Relaxed structures from a DFT study of Al on Si's site at the Si core of the basal 90° Shockley partial in SiC (P63mc)

They can include metastable forms and reference structures, such as a clean host or a free molecule. Learned potentials proposed many of the starting structures, and made any amorphous part.

The defect in the dipole's cell (AlC448Si447, charge -1), relaxed in r2SCAN:
896
Lattice="19.5304 -20.1947 -1.4829 17.7455 20.1947 1.5496 0 0 12.3107" pbc="T T T"
C 7.012 -2.98 -0.085
C 28.098 -2.626 -0.071
Si 5.334 -2.254 -0.105
C 19.108 -17.969 -0.037
Si 20.903 -17.346 -0.037
C 20.986 -15.451 -0.012
C 15.695 -15.418 -0.016
Si 17.465 -14.8 -0.01
Si 22.777 -14.827 -0.005
C 17.501 -12.906 0.012
C 22.815 -12.922 0.022
Si 15.737 -12.276 0.013
Si 21.042 -12.286 0.02
Si 26.389 -12.311 0.046
C 10.428 -10.416 0.023
C 15.736 -10.396 0.033
C 21.051 -10.392 0.04
Si 13.962 -9.78 0.033
Si 19.272 -9.76 0.041
Si 24.618 -9.746 0.05
C 8.647 -7.952 0.005
Si 10.419 -7.358 0.038
C 31.815 -5.322 0.023
Si 6.934 -4.853 -0.033
Si 28.167 -4.55 0.028
C 33.757 -2.81 -0.019
Si 31.978 -2.156 -0.009
C 26.398 -10.395 0.053
C 13.94 -7.9 0.052
C 19.248 -7.864 0.061
C 24.612 -7.833 0.066
C 29.971 -7.822 0.053
Si 15.695 -7.259 0.061
Si 21.02 -7.231 0.067
Si 26.396 -7.173 0.068
C 10.411 -5.508 0.062
C 15.642 -5.375 0.086
C 20.963 -5.34 0.089
C 26.373 -5.262 0.081
Si 12.138 -4.82 0.085
Si 17.39 -4.728 0.092
Si 22.734 -4.693 0.096
C 12.083 -2.934 0.133
C 17.274 -2.835 0.116
C 22.614 -2.8 0.126
Si 15.48 -2.219 0.126
Si 20.792 -2.188 0.121
Si 26.231 -2.092 0.117
C 20.574 -0.304 0.14
Si 18.77 0.322 0.131
Si 10.32 -2.408 0.157
C 15.254 -0.334 0.154
Si 13.427 0.279 0.199
Si 24.052 0.363 0.196
C 25.839 -0.228 0.299
C 9.898 -0.574 0.453
C 8.31 -0.559 1.1
C 29.657 -0.118 1.289
C 4.44 -2.876 1.447
Si 7.89 -2.392 1.441
Si 2.715 -2.214 1.449
C 2.935 -0.318 1.409
Si 4.761 0.293 1.363
Si 31.418 0.399 1.417
C 4.941 2.184 1.428
Si 6.779 2.768 1.438
Si 18.247 -17.333 1.504
C 23.659 -15.471 1.53
C 18.331 -15.44 1.525
Si 14.834 -14.777 1.526
Si 20.112 -14.812 1.531
C 14.858 -12.892 1.549
Si 7.766 -7.352 1.538
C 7.779 -5.495 1.521
C 31.094 -2.78 1.529
Si 34.674 -2.186 1.523
Al 29.197 -2.062 1.509
C 34.888 -0.29 1.486
Si 36.686 0.332 1.498
C 31.601 2.292 1.495
Si 33.366 2.887 1.509
Si 28.169 3.019 1.523
C 6.821 4.677 1.494
C 28.178 4.872 1.54
Si 29.949 5.45 1.537
Si 10.428 10.446 1.545
C 15.8 12.31 1.53
C 21.1 12.283 1.533
Si 17.583 12.933 1.527
Si 22.871 12.886 1.535
Si 12.241 12.98 1.527
C 17.646 14.825 1.504
C 22.909 14.763 1.51
Si 14.098 15.49 1.5
Si 19.435 15.452 1.499
C 19.559 17.349 1.467
Si 17.814 17.995 1.467
C 20.152 -12.913 1.555
C 25.489 -12.945 1.577
Si 13.091 -12.273 1.55
Si 18.384 -12.283 1.555
Si 23.713 -12.294 1.567
C 13.087 -10.405 1.568
C 18.388 -10.394 1.575
C 23.724 -10.391 1.584
Si 11.313 -9.808 1.565
Si 16.613 -9.765 1.576
Si 21.941 -9.755 1.584
Si 27.291 -9.741 1.595
C 11.301 -7.945 1.577
C 16.586 -7.875 1.597
C 21.924 -7.852 1.603
C 27.295 -7.816 1.602
Si 13.053 -7.299 1.593
Si 18.35 -7.243 1.603
Si 23.704 -7.209 1.608
Si 29.078 -7.15 1.59
C 13.018 -5.425 1.62
C 18.292 -5.356 1.626
C 23.658 -5.313 1.629
C 29.089 -5.218 1.578
Si 9.542 -4.918 1.602
Si 14.751 -4.753 1.63
Si 20.051 -4.714 1.632
Si 25.442 -4.646 1.632
Si 30.937 -4.639 1.562
C 10.51 2.085 1.649
C 21.249 2.228 1.647
C 26.433 2.384 1.637
Si 12.304 2.77 1.648
Si 17.701 2.836 1.641
Si 22.99 2.872 1.645
C 12.237 4.673 1.605
C 17.614 4.726 1.612
C 22.921 4.759 1.611
Si 8.627 5.289 1.561
Si 14.02 5.333 1.604
Si 19.38 5.364 1.608
Si 24.665 5.428 1.596
C 8.636 7.22 1.555
C 13.991 7.24 1.579
C 19.339 7.257 1.583
C 24.642 7.3 1.577
C 29.954 7.322 1.558
Si 12.203 7.868 1.57
Si 17.558 7.88 1.579
Si 22.869 7.892 1.579
Si 28.179 7.92 1.562
C 12.206 9.779 1.551
C 17.55 9.771 1.557
C 22.856 9.765 1.562
Si 15.775 10.409 1.551
Si 21.088 10.396 1.556
Si 26.397 10.379 1.565
C 9.558 -3.088 1.667
C 14.65 -2.86 1.662
C 19.93 -2.821 1.657
C 25.346 -2.749 1.669
Si 12.867 -2.261 1.682
Si 18.124 -2.202 1.657
Si 23.492 -2.161 1.669
C 17.918 -0.317 1.671
C 23.218 -0.281 1.722
Si 16.106 0.309 1.683
Si 21.421 0.335 1.683
C 15.937 2.202 1.651
C 12.577 -0.378 1.765
Si 10.705 0.186 1.892
Si 26.634 0.53 1.88
Si 7.493 0.207 2.747
Si 28.852 0.545 2.783
C 5.622 -0.36 2.874
C 19.107 -17.969 3.041
Si 20.903 -17.346 3.041
Si 6.934 -4.853 3.045
C 7.013 -2.98 2.993
Si 5.334 -2.254 2.973
Si 31.98 -2.156 3.04
C 32.247 -0.26 2.973
Si 2.075 0.321 2.957
Si 34.037 0.348 3.019
C 7.687 2.105 2.967
C 2.244 2.213 2.98
C 34.211 2.242 3.046
C 29.007 2.401 3.045
Si 4.057 2.826 2.975
Si 30.768 2.942 3.04
Si 5.931 5.334 3.034
C 14.977 14.843 3.045
C 20.29 14.807 3.044
Si 22.07 15.422 3.04
Si 16.777 15.467 3.039
C 16.904 17.364 3.013
C 20.986 -15.451 3.066
C 15.69 -15.424 3.061
Si 17.463 -14.803 3.067
Si 22.777 -14.827 3.073
C 17.5 -12.908 3.09
C 22.815 -12.922 3.1
Si 15.736 -12.277 3.091
Si 21.042 -12.287 3.098
Si 26.389 -12.311 3.123
C 10.428 -10.416 3.101
C 15.736 -10.396 3.111
C 21.051 -10.392 3.118
C 26.398 -10.396 3.13
Si 13.962 -9.78 3.11
Si 19.272 -9.76 3.119
Si 24.618 -9.747 3.127
C 8.647 -7.952 3.083
C 13.94 -7.9 3.129
C 19.248 -7.864 3.139
C 24.611 -7.834 3.143
C 29.972 -7.822 3.129
Si 10.419 -7.358 3.115
Si 15.695 -7.259 3.139
Si 21.02 -7.231 3.145
Si 26.395 -7.175 3.145
C 10.411 -5.508 3.139
C 31.816 -5.321 3.108
Si 28.164 -4.558 3.125
C 33.758 -2.809 3.079
Si 9.545 2.694 3.139
C 9.528 4.627 3.119
C 14.935 4.71 3.149
C 25.546 4.829 3.135
C 30.813 4.82 3.071
Si 11.321 5.299 3.134
Si 16.71 5.353 3.145
Si 22.031 5.379 3.145
Si 27.301 5.464 3.09
C 11.31 7.221 3.111
C 16.671 7.252 3.121
C 21.995 7.266 3.122
C 27.294 7.327 3.099
Si 9.53 7.87 3.095
Si 14.884 7.874 3.115
Si 20.219 7.882 3.119
Si 25.519 7.91 3.112
C 9.536 9.79 3.084
C 14.882 9.772 3.093
C 20.207 9.767 3.098
C 25.51 9.772 3.105
Si 13.104 10.42 3.087
Si 18.437 10.404 3.092
Si 23.737 10.384 3.098
C 13.127 12.329 3.07
C 18.458 12.299 3.07
C 23.739 12.258 3.079
Si 14.918 12.948 3.065
Si 20.233 12.918 3.068
C 15.642 -5.375 3.164
C 20.963 -5.34 3.167
C 26.372 -5.266 3.161
Si 12.138 -4.819 3.163
Si 17.39 -4.728 3.169
Si 22.735 -4.693 3.174
C 12.083 -2.934 3.211
C 17.274 -2.835 3.194
C 22.615 -2.8 3.204
C 28.096 -2.635 3.155
Si 10.32 -2.408 3.234
Si 15.48 -2.219 3.204
Si 20.793 -2.188 3.198
Si 26.229 -2.094 3.225
C 15.254 -0.334 3.231
C 20.574 -0.304 3.218
Si 18.77 0.322 3.208
C 13.245 2.171 3.2
C 18.604 2.214 3.184
C 23.867 2.257 3.191
Si 15.019 2.818 3.184
Si 20.358 2.849 3.18
Si 25.574 2.964 3.173
C 20.275 4.736 3.151
Si 13.427 0.279 3.277
Si 24.053 0.364 3.274
C 25.844 -0.226 3.381
C 9.898 -0.574 3.53
C 8.31 -0.559 4.178
C 29.62 -0.198 4.375
Si 4.761 0.293 4.441
C 4.44 -2.876 4.524
Si 7.891 -2.392 4.519
Si 2.715 -2.214 4.527
C 2.935 -0.318 4.487
Si 31.41 0.378 4.494
C 4.941 2.184 4.506
Si 6.779 2.768 4.515
C 19.559 17.349 4.546
Si 17.814 17.995 4.547
C 18.012 19.892 4.519
Si 18.245 -17.334 4.582
C 23.659 -15.471 4.608
C 18.33 -15.441 4.603
Si 14.833 -14.779 4.604
Si 20.111 -14.813 4.608
C 14.857 -12.894 4.626
C 20.152 -12.913 4.632
Si 13.091 -12.273 4.628
Si 18.383 -12.284 4.633
Si 23.713 -12.294 4.645
C 13.087 -10.406 4.645
Si 11.313 -9.808 4.643
Si 7.766 -7.352 4.615
C 7.779 -5.495 4.598
Si 30.921 -4.657 4.637
C 30.996 -2.759 4.602
Si 34.677 -2.185 4.603
Si 29.185 -2.061 4.573
C 34.887 -0.29 4.565
Si 36.686 0.333 4.576
C 31.588 2.274 4.573
Si 33.36 2.879 4.586
Si 28.168 3.019 4.6
C 6.821 4.677 4.571
C 28.178 4.871 4.619
Si 8.627 5.289 4.639
Si 29.948 5.449 4.615
C 8.636 7.22 4.633
C 29.954 7.321 4.636
Si 12.203 7.868 4.648
Si 28.179 7.92 4.64
C 12.206 9.779 4.629
C 17.55 9.771 4.635
C 22.856 9.765 4.64
Si 10.428 10.445 4.621
Si 15.775 10.409 4.628
Si 21.088 10.396 4.633
Si 26.397 10.379 4.643
C 15.8 12.31 4.607
C 21.1 12.283 4.611
Si 17.583 12.933 4.605
Si 22.871 12.886 4.612
Si 12.241 12.98 4.607
C 17.646 14.825 4.582
C 22.909 14.763 4.588
Si 14.099 15.491 4.582
Si 19.435 15.452 4.577
C 25.489 -12.945 4.655
C 18.388 -10.394 4.653
C 23.724 -10.39 4.662
Si 16.613 -9.765 4.654
Si 21.942 -9.755 4.661
Si 27.291 -9.743 4.673
C 11.301 -7.945 4.654
C 16.586 -7.875 4.674
C 21.925 -7.852 4.681
C 27.294 -7.819 4.68
Si 13.053 -7.299 4.67
Si 18.35 -7.243 4.681
Si 23.705 -7.209 4.685
Si 29.079 -7.165 4.668
C 13.018 -5.425 4.697
C 18.291 -5.356 4.704
C 23.658 -5.313 4.707
C 29.09 -5.24 4.658
Si 9.542 -4.918 4.679
Si 14.751 -4.753 4.707
Si 20.051 -4.714 4.71
Si 25.439 -4.644 4.71
C 9.558 -3.087 4.744
C 14.65 -2.86 4.74
C 19.93 -2.821 4.734
Si 18.124 -2.202 4.734
C 17.918 -0.316 4.748
C 10.51 2.085 4.726
C 15.937 2.202 4.729
C 21.248 2.229 4.724
C 26.432 2.388 4.716
Si 12.304 2.77 4.726
Si 17.701 2.837 4.719
Si 22.989 2.873 4.723
C 12.237 4.673 4.682
C 17.614 4.726 4.689
C 22.921 4.759 4.688
Si 14.021 5.333 4.682
Si 19.379 5.364 4.685
Si 24.665 5.428 4.673
C 13.991 7.24 4.657
C 19.339 7.257 4.661
C 24.642 7.299 4.655
Si 17.558 7.88 4.656
Si 22.869 7.892 4.657
C 25.328 -2.748 4.757
Si 12.867 -2.261 4.76
Si 23.482 -2.16 4.751
C 12.576 -0.378 4.842
C 23.216 -0.28 4.8
Si 16.106 0.309 4.761
Si 21.419 0.336 4.76
Si 10.705 0.186 4.97
Si 26.626 0.539 4.959
Si 7.493 0.207 5.825
Si 28.835 0.544 5.878
C 5.622 -0.36 5.951
Si 2.075 0.321 6.035
C 7.687 2.105 6.045
C 19.106 -17.97 6.118
Si 20.902 -17.346 6.118
C 20.985 -15.451 6.143
C 15.69 -15.424 6.139
Si 17.463 -14.803 6.145
Si 6.935 -4.853 6.122
C 7.013 -2.98 6.071
C 33.738 -2.81 6.146
Si 5.335 -2.254 6.051
Si 31.962 -2.151 6.126
C 32.239 -0.263 6.052
Si 34.036 0.347 6.097
C 2.244 2.213 6.058
C 34.207 2.24 6.123
C 29.009 2.395 6.118
Si 4.057 2.826 6.053
Si 30.768 2.94 6.119
C 30.813 4.817 6.148
Si 5.931 5.334 6.112
C 13.127 12.327 6.148
C 18.458 12.299 6.147
Si 14.919 12.947 6.143
Si 20.233 12.918 6.145
C 14.979 14.841 6.123
C 20.29 14.807 6.121
Si 22.07 15.422 6.118
Si 16.779 15.467 6.118
C 16.905 17.363 6.094
Si 22.777 -14.827 6.151
C 17.5 -12.908 6.168
C 22.815 -12.922 6.178
Si 15.736 -12.277 6.169
Si 21.042 -12.287 6.176
Si 26.389 -12.312 6.201
C 10.428 -10.415 6.178
C 15.735 -10.397 6.188
C 21.051 -10.392 6.196
C 26.399 -10.396 6.208
Si 13.962 -9.78 6.188
Si 19.272 -9.76 6.196
Si 24.619 -9.746 6.205
C 8.647 -7.952 6.16
C 13.94 -7.9 6.207
C 19.248 -7.864 6.216
C 24.613 -7.831 6.221
C 29.973 -7.826 6.208
Si 10.419 -7.358 6.193
Si 15.695 -7.259 6.216
Si 21.02 -7.231 6.222
Si 26.399 -7.174 6.222
C 10.411 -5.508 6.217
C 15.642 -5.375 6.241
C 20.963 -5.34 6.245
C 26.38 -5.255 6.238
C 31.813 -5.316 6.183
Si 12.138 -4.819 6.24
Si 17.39 -4.728 6.247
Si 28.18 -4.571 6.193
C 28.168 -2.6 6.172
Si 9.545 2.694 6.217
C 9.529 4.627 6.196
C 14.935 4.71 6.227
C 20.275 4.737 6.229
C 25.545 4.831 6.213
Si 11.321 5.299 6.211
Si 16.71 5.353 6.223
Si 22.031 5.379 6.223
Si 27.301 5.465 6.167
C 11.31 7.221 6.189
C 16.671 7.252 6.198
C 21.995 7.266 6.199
C 27.294 7.327 6.177
Si 9.531 7.869 6.172
Si 14.884 7.874 6.192
Si 20.219 7.882 6.196
Si 25.519 7.91 6.19
C 9.537 9.79 6.161
C 14.882 9.772 6.171
C 20.207 9.767 6.176
C 25.51 9.772 6.183
Si 13.104 10.419 6.165
Si 18.437 10.404 6.17
Si 23.737 10.384 6.176
C 23.739 12.258 6.156
Si 22.734 -4.693 6.252
C 12.083 -2.934 6.288
C 17.274 -2.835 6.271
C 22.61 -2.8 6.284
Si 10.32 -2.408 6.312
Si 15.48 -2.219 6.281
Si 20.789 -2.188 6.277
Si 26.222 -2.079 6.29
C 15.253 -0.334 6.309
C 20.573 -0.304 6.296
Si 18.769 0.322 6.286
C 13.245 2.171 6.277
C 18.604 2.215 6.262
C 23.866 2.259 6.269
Si 15.019 2.818 6.262
Si 20.358 2.849 6.258
Si 25.572 2.966 6.252
Si 13.427 0.279 6.354
Si 24.048 0.366 6.352
C 25.84 -0.22 6.457
C 9.897 -0.574 6.608
C 8.31 -0.559 7.256
C 29.622 -0.193 7.457
Si 4.761 0.293 7.519
C 4.441 -2.876 7.602
Si 7.891 -2.392 7.597
Si 2.717 -2.214 7.604
C 2.936 -0.318 7.564
C 34.883 -0.291 7.641
Si 31.412 0.383 7.578
C 4.941 2.184 7.583
Si 6.779 2.768 7.593
C 6.821 4.677 7.649
C 19.56 17.349 7.624
Si 17.815 17.995 7.625
C 18.012 19.892 7.597
Si 18.245 -17.334 7.66
C 23.659 -15.471 7.685
C 18.33 -15.441 7.681
Si 14.833 -14.778 7.682
Si 20.111 -14.813 7.686
C 14.857 -12.894 7.704
C 20.152 -12.913 7.71
C 25.489 -12.945 7.732
Si 13.091 -12.273 7.705
Si 18.383 -12.284 7.71
Si 23.713 -12.294 7.722
C 13.087 -10.405 7.722
C 18.388 -10.394 7.73
C 23.725 -10.389 7.739
Si 11.313 -9.808 7.721
Si 16.613 -9.765 7.731
Si 21.942 -9.754 7.739
C 11.301 -7.945 7.732
Si 7.766 -7.352 7.693
Si 13.053 -7.299 7.748
Si 29.08 -7.167 7.746
C 7.779 -5.495 7.676
C 29.092 -5.236 7.733
Si 30.923 -4.657 7.719
C 30.999 -2.758 7.685
Si 34.667 -2.185 7.679
Si 29.204 -2.05 7.658
Si 36.685 0.332 7.653
C 31.588 2.275 7.651
Si 33.36 2.88 7.665
Si 28.168 3.018 7.678
C 28.178 4.869 7.694
Si 8.627 5.289 7.716
Si 29.948 5.449 7.692
C 8.636 7.22 7.711
C 13.992 7.239 7.734
C 19.339 7.257 7.739
C 24.642 7.3 7.732
C 29.954 7.32 7.713
Si 12.204 7.867 7.725
Si 17.558 7.88 7.734
Si 22.868 7.892 7.734
Si 28.179 7.92 7.717
C 12.206 9.778 7.706
C 17.55 9.77 7.712
C 22.856 9.765 7.718
Si 10.429 10.442 7.7
Si 15.775 10.409 7.706
Si 21.088 10.396 7.711
Si 26.397 10.379 7.721
C 15.801 12.309 7.685
C 21.1 12.283 7.689
Si 17.584 12.932 7.682
Si 22.871 12.886 7.69
Si 12.241 12.978 7.684
C 17.647 14.824 7.661
C 22.909 14.763 7.666
Si 14.098 15.487 7.657
Si 19.435 15.452 7.655
Si 27.291 -9.743 7.75
C 16.586 -7.875 7.752
C 21.926 -7.851 7.758
C 27.295 -7.818 7.758
Si 18.35 -7.243 7.758
Si 23.706 -7.208 7.763
C 13.017 -5.425 7.775
C 18.291 -5.356 7.782
C 23.661 -5.31 7.784
Si 9.542 -4.918 7.757
Si 14.751 -4.753 7.785
Si 20.05 -4.714 7.788
Si 25.444 -4.643 7.788
C 9.558 -3.087 7.822
C 14.65 -2.86 7.818
C 19.926 -2.821 7.812
C 25.343 -2.745 7.826
Si 12.867 -2.26 7.837
Si 18.122 -2.202 7.812
Si 23.483 -2.158 7.826
C 17.917 -0.316 7.826
Si 16.105 0.309 7.839
Si 21.419 0.337 7.839
C 10.51 2.085 7.804
C 15.937 2.202 7.806
C 21.248 2.229 7.802
C 26.431 2.389 7.793
Si 12.304 2.77 7.803
Si 17.701 2.837 7.796
Si 22.988 2.874 7.801
C 12.237 4.672 7.76
C 17.614 4.726 7.767
C 22.92 4.76 7.766
Si 14.021 5.332 7.759
Si 19.379 5.364 7.763
Si 24.664 5.429 7.751
C 12.576 -0.378 7.92
C 23.217 -0.279 7.878
Si 10.705 0.186 8.047
Si 26.626 0.541 8.039
Si 7.493 0.207 8.902
C 5.622 -0.36 9.029
Si 28.836 0.546 8.964
C 7.013 -2.98 9.148
Si 5.335 -2.254 9.128
C 32.24 -0.263 9.131
Si 2.075 0.321 9.111
C 7.687 2.105 9.123
C 2.244 2.213 9.135
Si 4.057 2.826 9.13
C 19.108 -17.969 9.195
Si 20.903 -17.346 9.196
C 20.986 -15.451 9.221
C 15.691 -15.424 9.217
Si 17.463 -14.802 9.223
Si 22.777 -14.827 9.228
C 17.5 -12.908 9.245
Si 15.737 -12.276 9.246
C 8.647 -7.952 9.238
Si 6.935 -4.853 9.2
C 33.738 -2.81 9.225
C 28.17 -2.599 9.222
Si 31.962 -2.151 9.216
Si 34.036 0.347 9.176
C 34.208 2.24 9.201
C 29.009 2.397 9.195
Si 30.768 2.941 9.199
C 30.813 4.817 9.226
Si 5.931 5.334 9.189
Si 27.3 5.467 9.243
C 9.536 9.789 9.239
C 14.882 9.772 9.249
Si 13.104 10.419 9.242
Si 18.437 10.403 9.247
C 13.127 12.329 9.225
C 18.458 12.299 9.225
C 23.739 12.258 9.234
Si 14.919 12.947 9.221
Si 20.234 12.918 9.223
C 14.977 14.841 9.2
C 20.291 14.807 9.199
Si 22.071 15.422 9.195
Si 16.778 15.466 9.195
C 16.898 17.364 9.168
C 22.815 -12.921 9.255
Si 21.042 -12.286 9.253
Si 26.389 -12.312 9.279
C 10.428 -10.415 9.256
C 15.736 -10.396 9.266
C 21.051 -10.391 9.273
C 26.399 -10.396 9.285
Si 13.962 -9.78 9.266
Si 19.272 -9.76 9.274
Si 24.619 -9.745 9.283
C 13.94 -7.9 9.284
C 19.248 -7.864 9.294
C 24.614 -7.83 9.299
C 29.973 -7.825 9.285
Si 10.419 -7.358 9.27
Si 15.695 -7.259 9.294
Si 21.02 -7.231 9.3
Si 26.399 -7.173 9.301
C 10.411 -5.508 9.295
C 15.642 -5.375 9.319
C 20.963 -5.34 9.322
C 26.381 -5.254 9.315
C 31.813 -5.316 9.26
Si 12.138 -4.819 9.318
Si 17.39 -4.728 9.325
Si 22.733 -4.693 9.329
Si 28.181 -4.569 9.271
C 17.274 -2.835 9.35
C 18.604 2.215 9.339
C 23.866 2.259 9.346
Si 9.545 2.694 9.294
Si 15.019 2.818 9.34
Si 20.357 2.85 9.336
Si 25.572 2.967 9.331
C 9.529 4.627 9.274
C 14.935 4.71 9.305
C 20.275 4.737 9.307
C 25.545 4.832 9.29
Si 11.321 5.298 9.289
Si 16.71 5.353 9.301
Si 22.031 5.379 9.301
C 11.31 7.221 9.266
C 16.671 7.252 9.276
C 21.995 7.266 9.277
C 27.293 7.329 9.253
Si 9.531 7.868 9.25
Si 14.884 7.874 9.27
Si 20.219 7.882 9.274
Si 25.519 7.911 9.267
C 20.207 9.766 9.253
C 25.51 9.773 9.261
Si 23.737 10.385 9.254
C 12.083 -2.934 9.366
C 22.609 -2.8 9.357
Si 10.32 -2.408 9.39
Si 15.48 -2.219 9.359
Si 20.788 -2.188 9.352
Si 26.222 -2.078 9.368
C 15.253 -0.334 9.387
C 20.572 -0.304 9.373
Si 13.427 0.279 9.432
Si 18.769 0.322 9.363
Si 24.05 0.366 9.431
C 13.245 2.171 9.355
C 25.843 -0.219 9.537
C 9.897 -0.574 9.686
C 8.31 -0.559 10.333
C 29.618 -0.194 10.537
C 2.935 -0.318 10.642
Si 4.761 0.293 10.596
Si 18.247 -17.333 10.737
C 4.44 -2.876 10.679
Si 7.891 -2.392 10.674
Si 2.715 -2.214 10.681
Si 29.182 -2.057 10.745
C 34.889 -0.29 10.717
Si 36.687 0.333 10.73
Si 31.411 0.379 10.661
C 4.941 2.184 10.661
C 31.588 2.275 10.73
Si 6.779 2.768 10.67
Si 33.361 2.88 10.743
C 6.821 4.677 10.727
C 17.647 14.824 10.737
C 22.909 14.763 10.743
Si 14.098 15.487 10.736
Si 19.435 15.452 10.732
C 19.56 17.349 10.699
Si 17.815 17.995 10.7
C 18.012 19.892 10.673
C 23.659 -15.471 10.763
C 18.331 -15.44 10.758
Si 14.835 -14.775 10.76
Si 20.112 -14.812 10.763
C 14.858 -12.891 10.781
C 20.152 -12.913 10.787
C 25.489 -12.945 10.81
Si 13.091 -12.273 10.783
Si 18.384 -12.283 10.788
Si 23.713 -12.294 10.8
C 13.087 -10.405 10.8
C 18.388 -10.394 10.808
C 23.724 -10.39 10.817
Si 11.312 -9.808 10.798
Si 16.613 -9.765 10.809
Si 21.942 -9.754 10.816
Si 27.291 -9.742 10.828
C 11.301 -7.945 10.81
C 16.586 -7.875 10.829
C 21.925 -7.852 10.835
C 27.294 -7.818 10.835
Si 7.766 -7.352 10.771
Si 13.053 -7.299 10.826
Si 18.35 -7.243 10.836
Si 23.705 -7.209 10.841
Si 29.079 -7.163 10.824
C 7.779 -5.495 10.754
C 29.092 -5.238 10.809
Si 9.542 -4.918 10.835
Si 30.921 -4.655 10.8
C 30.995 -2.756 10.768
Si 34.677 -2.186 10.755
Si 28.166 3.026 10.754
C 12.237 4.672 10.838
C 17.614 4.726 10.845
C 22.921 4.759 10.844
C 28.177 4.876 10.769
Si 8.627 5.289 10.794
Si 14.021 5.332 10.837
Si 19.38 5.364 10.841
Si 24.665 5.428 10.829
Si 29.948 5.451 10.77
C 8.636 7.22 10.788
C 13.992 7.24 10.812
C 19.339 7.257 10.816
C 24.642 7.3 10.81
C 29.954 7.322 10.79
Si 12.204 7.867 10.803
Si 17.558 7.88 10.812
Si 22.869 7.892 10.812
Si 28.179 7.92 10.794
C 12.206 9.778 10.784
C 17.55 9.77 10.79
C 22.856 9.765 10.795
Si 10.429 10.442 10.777
Si 15.775 10.409 10.784
Si 21.088 10.396 10.789
Si 26.397 10.379 10.798
C 15.801 12.309 10.763
C 21.1 12.283 10.766
Si 17.584 12.932 10.76
Si 22.871 12.886 10.768
Si 12.241 12.979 10.762
C 13.018 -5.425 10.853
C 18.291 -5.356 10.859
C 23.658 -5.313 10.861
Si 14.751 -4.753 10.863
Si 20.051 -4.714 10.865
Si 25.439 -4.643 10.866
C 9.558 -3.088 10.9
C 14.65 -2.86 10.896
C 19.929 -2.821 10.89
C 25.324 -2.747 10.893
Si 12.867 -2.26 10.915
Si 18.124 -2.202 10.89
Si 23.48 -2.16 10.899
C 17.918 -0.316 10.904
Si 16.106 0.309 10.916
Si 21.419 0.336 10.916
C 10.51 2.085 10.882
C 15.937 2.202 10.884
C 21.248 2.229 10.88
C 26.432 2.39 10.87
Si 12.304 2.77 10.881
Si 17.701 2.837 10.874
Si 22.989 2.873 10.879
C 12.576 -0.378 10.998
C 23.214 -0.28 10.954
Si 10.705 0.186 11.125
Si 26.634 0.541 11.124
Si 7.493 0.207 11.98
C 5.622 -0.36 12.107
Si 28.852 0.562 12.052
C 32.252 -0.262 12.207
Si 2.075 0.321 12.19
C 7.687 2.105 12.2
C 2.244 2.213 12.213
Si 4.057 2.826 12.208
C 16.905 17.363 12.242
Si 34.039 0.347 12.252
C 34.212 2.241 12.278
C 29.009 2.418 12.264
Si 30.77 2.948 12.276
C 30.815 4.824 12.303
Si 5.931 5.334 12.267
Si 27.301 5.465 12.322
C 11.31 7.221 12.344
C 27.294 7.328 12.332
Si 9.531 7.869 12.328
Si 14.884 7.874 12.348
Si 25.519 7.911 12.345
C 9.536 9.79 12.317
C 14.882 9.772 12.326
C 20.207 9.767 12.331
C 25.51 9.772 12.339
Si 13.104 10.419 12.32
Si 18.437 10.404 12.325
Si 23.737 10.384 12.331
C 13.127 12.327 12.302
C 18.458 12.299 12.303
C 23.739 12.258 12.312
Si 14.919 12.947 12.298
Si 20.233 12.918 12.301
C 14.979 14.84 12.276
C 20.29 14.807 12.277
Si 22.07 15.422 12.273
Si 16.779 15.466 12.272
C 13.245 2.171 12.433
C 18.604 2.215 12.417
C 23.867 2.258 12.424
Si 9.545 2.694 12.372
Si 15.019 2.818 12.418
Si 20.358 2.849 12.414
Si 25.573 2.965 12.408
C 9.528 4.627 12.352
C 14.935 4.71 12.382
C 20.275 4.736 12.384
C 25.545 4.83 12.369
Si 11.321 5.299 12.367
Si 16.71 5.353 12.378
Si 22.031 5.379 12.379
C 16.671 7.252 12.354
C 21.995 7.266 12.355
Si 20.219 7.882 12.352
C 18.012 19.892 13.751
